Simulation summary

single bismuth atom on the (0001) face of zinc | RPBE (remark: the same calculation in r2SCAN+rVV10 missed its lab check on barriers) | hopping diffusion barrier E_hop along the lowest-barrier direction: 0.106 eV
amorphous HfO2 with 6.7 OH per nm², surface Hf atom (bonded to 6 O, and to Cl of the adsorbate; 1.4 Å below the adsorbate-free surface's top heavy atom) beside intact adsorbed SiMe2Cl2, coverage 0.84 per nm² | r2SCAN ΔSCF on r2SCAN+rVV10 geometries (remark: its lab check passed, but had no case like this; one small patch, and a learned potential made the glass; its calibration, in a metal, may not carry over; at best metastable, as a reacted form is lower; a bond of the surface opens; less sure for a transition metal in a compound) | Hf 4f7/2 binding energy (referenced to the vacuum level of the adsorbate-free surface, calibrated to one measured line): 21.24 eV
gas-phase dissociative electron attachment e⁻ + TeMePh → TePh + CH3⁻ | ωB97M-V//ωB97X-D3(BJ) (remark: not checked against measurements) | minimum energy thermochemically required for the reaction at 0 K: 2.07 eV
the reaction RhF6* + B* → RhF5* + BF* on Rh(111) precovered with 23.8 B per nm², 1.01 nm² cell | harmonic transition-state theory on rev-vdW-DF2 (remark: this method missed its lab check on clean surfaces' barriers; the surface itself rearranges; the layer rearranges into a lower form than its reference; an adsorbed state may be short-lived; the layer has a lower arrangement that the search missed; the barrier may be too high, as the path starts above the reactants' lowest state; only an estimate, as no saddle converged; may be too fast, as any rise to the separated fragments isn't counted; further bonds break past the saddle) | log10 of the forward rate constant in s⁻¹ at 200 °C, per site at unit coverages: -6.8 | log10 of the forward rate constant in s⁻¹ at 300 °C, per site at unit coverages: -3.3 | log10 of the forward rate constant in s⁻¹ at 400 °C, per site at unit coverages: -0.8
zinc(II) oxide, vacancy-Na pair (V_O–Na_Zn), net spin 0 μB at charge +1 and 1 μB at charge 0 | HSE06 (remark: one charge is never the lowest (negative U); such values missed their lab check) | E_rel (q = +1, from the q = 0 geometry): 1.26 eV | Huang-Rhys parameter for charge state +1, from the relaxed geometry of charge state 0: 77 | effective harmonic phonon energy of the q = +1 potential energy curve in the +1/0 configuration coordinate diagram: 14 meV | effective harmonic phonon energy of the q = 0 potential energy curve in the +1/0 configuration coordinate diagram: 15 meV | PL band width W(0 K) for hole capture by the 0 state: 0.41 eV
bromellite (beryllia), Pb incorporated on the Be sublattice | r2SCAN with HSE06 band edges (remark: spin-orbit coupling matters here, and is left out; the host's gap may be too narrow) | E(+/0) - E_VBM: 3.77 eV | E_CBM - E(+/0): 5.79 eV | E(0/-) - E_VBM: 8.07 eV | E_CBM - E(0/-): 1.49 eV | E(-/2-) - E_VBM: 8.38 eV | E_CBM - E(-/2-): 1.18 eV
a shorted capacitor of tetragonal (P4mm) PbZr0.5Ti0.5O3 (001) between TiN(001) electrodes, 16 cation planes thick, ending in (Zr,Ti)O2 below and PbO above, ordered alloy, rock-salt TiN strained to fit the film, abrupt single-domain model, polarized away from the top interface, at the interface that the polarization points toward | r2SCAN+rVV10 (remark: not checked against measurements; the electrode is strained by up to 5.5%) | distance between the film's outermost cation plane and the first electrode plane: 2.12 angstrom | buckling of the first electrode layer: 0.08 angstrom | Bader charge summed over the near half of the electrode, per interface area: 1.04 e/nm² | mean Bader charge on the outermost oxygen atoms of the film: -1.33 e | largest outward offset of the film's O from its terminal cation layer: -0.09 angstrom
the reactant complex of the gas-phase protolysis Ni(NH2)Cl + NH3 → Ni(NH2)2 + HCl, triplet | ωB97X-D3(BJ) | r(H–Cl) for the bond made in the reaction: 2.89 angstrom | H-Cl Mayer bond order (bond formed by the reaction): 0.03
thermal ALD of CuAl on Al/Cu-terminated η2-CuAl(001) (axes b < c < a) from Cu(P(CH3)3)(acac), then Al(CH3CH(CH2)CH3)3, doses: 10 Pa for 2 s then 100 Pa for 10 s, with 5 s purges, acac: acetylacetonate | a mean-field microkinetic model on RPBE//rev-vdW-DF2 (worse than guessing on published processes) (remark: this model missed its lab check; growth from the precursor alone may be false; the model has no sink for the precursor's carbon, so any that stays limits growth; saturation is unsure, as dense layers rebuild the surface; no growth of CuAl, with solid C favoured; that may be false, as this functional puts deposition too far uphill) | net Al atom uptake per ALD cycle at 400 °C: 0.00 atoms/nm² | net Cu atom uptake per ALD cycle at 400 °C: 0.00 atoms/nm²
reaction Ni(CH2CHCH2)(Cp)* → Ni(Cp)* + CH2CHCH2* on Ni-terminated δ-Ni2Si(100) (axes b < a < c) | r2SCAN+rVV10//rev-vdW-DF2 (remark: the same calculation in rev-vdW-DF2 missed its lab check; an adsorbate's ring lies on the surface, and has nearly left its metal; the saddle is mainly another motion than the bond's breaking) | activation barrier relative to the adsorbed reactant: 0.22 eV
thermal CoSi₂ ALD with the precursor [Co(tmeda)Cl₂] pulsed before the co-reactant Si₃H₈ on the mixed Co–Si termination of CoSi₂(110), doses: 10 Pa for 2 s then 100 Pa for 10 s, with 5 s purges, tmeda: tetramethylethylenediamine | a mean-field microkinetic model on r2SCAN+rVV10//rev-vdW-DF2 (worse than guessing on published processes) (remark: this model missed its lab check; growth from the precursor alone may be false; the model has no sink for the precursor's carbon, so any that stays limits growth; some by-products' volatility is assumed; saturation is unsure, as dense layers rebuild the surface; no growth of CoSi2, with solid C favoured; that may be false, as this functional puts deposition too far uphill; not yet steady) | net Co atom uptake per ALD cycle at 200 °C: 0.011 atoms/nm² | net Si atom uptake per ALD cycle at 200 °C: 0.021 atoms/nm²
amorphous Ga-Zn-O with Ga:Zn = 1:5, Zn atom (bonded to 3 O; to 4 O without the defect; 1.65 Å from the defect) at an O vacancy (charge 0; the missing O was bonded to 1 Ga and 2 Zn; nearest metals Zn at 1.6 Å, Zn at 1.6 Å, Ga at 1.6 Å, Zn at 3.2 Å and Zn at 3.4 Å) | r²SCAN (remark: not checked against measurements; a learned potential made the glass; with the core hole its sign may differ) | initial-state ΔBE(Zn 1s) vs. the Zn mean in the defect-free film: 1.04 eV | change in the atom's initial-state Zn 1s binding energy on introducing the defect: 0.59 eV